According to r²SCAN+rVV10, one HCl molecule in amorphous SiO2 (at one cell's bottleneck, in a ring of 7 Si and 7 O atoms, centred 2.1 Å from the nearest atom of the undisturbed glass, closest contact H to O 2.06 Å, at the transition state) (remark: a learned potential made the glass) has a harmonic wavenumber of the guest with the glass held still (highest mode) of 2800 cm-1, a harmonic wavenumber of the guest with the glass held still (2nd highest mode) of 430 cm-1, a harmonic wavenumber of the guest with the glass held still (3rd highest mode) of 340 cm-1, a harmonic wavenumber of the guest with the glass held still (4th highest mode) of 240 cm-1 and a harmonic wavenumber of the guest with the glass held still (5th highest mode) of 180 cm-1.